Computed values

crystal, space group, case, method, remark, result
HfTaN2, P-3m1, -, HSE06, -, density of states within about 0.2 eV of the Fermi level 0.327 states/eV per atom; mean Fermi velocity 5.978 10⁵ m/s
MnCo₂Al, -, "(110)-oriented film, thickness of about 10 Å, with substitution of the outermost Al by Sn", PBEsol, -, net moment 0.99 μB per atom
(001)-oriented Pt₆Pd₅Ga surface, #71, d_slab = 5.8 Å, LDA, -, density of states within about 0.2 eV of the Fermi level 1.418 states/eV per atom
NaBa2Ni3O6, Fmmm, "neutral Na interstitial, 24-atom cell, from the pure elements", HSE06, doubtful: it includes the strain energy of another functional's geometry, defect formation energy -0.03 eV